Compound & Space group & System & Theory & Remark & Result \\
\hline
Ra3SbO & Pm-3m & - & r2SCAN+rVV10 & - & formation energy from the elements -1.6 eV/atom \\
rhombohedral barium fluorotitanate & R-3m & - & DD-r2SCANH with spin-orbit coupling & - & difference between the lowest direct and fundamental band gaps (E$_{dir}$ − E$_g$) in DD-r2SCANH 0.13 eV \\
monoclinic tungstia & P2$_1$/c & - & r2SCAN+rVV10 & - & net spin moment 0.0 μB/atom \\
tetragonal Nb$_2$Sn$_5$ & P4/mbm & - & r2SCAN+rVV10 & - & net spin moment 0.0 μB/atom \\
rhombohedral disodium hexachlorostannate & R-3 & - & r2SCAN+rVV10 & - & cell volume per atom 25 Å³ per atom \\
tetragonal CaP$_2$Rh$_2$ & I4/mmm & (102) surface plane & r²SCAN & - & work function 4.1 eV \\
Tb3Ni4Cd2 & Amm2 & - & r²SCAN & 4f moments left out & net spin moment 0.0 μB/atom \\
WS$_2$ (dopant: Ta, doping density: 10^20.67/cm³, growth: 1100 °C at anion share 0.9) & - & - & r2SCAN & - & log10 p (cm^-3) 20.67; acceptor ionisation energy 0.110 eV; supersaturation (μ − μ$_{sat}$) -0.0825 eV \\